DFT results

DD-PBE0 run on one added water molecule (whole or as two hydroxyls) in amorphous InGaZnO4 of low density (5.24 g/cm³), at a site beside a void where it rests at charge 0 as two hydroxyls, with O bonded to Zn at 2.04 Å, In at 2.21 Å, Zn at 2.27 Å, and O bonded to Zn at 1.98 Å, In at 2.15 Å (remark: a learned potential made the glass; not checked against measurements, and a related check on crystals missed; one site in one model) finished: energy as two hydroxyls less that as the whole molecule = -0.52 eV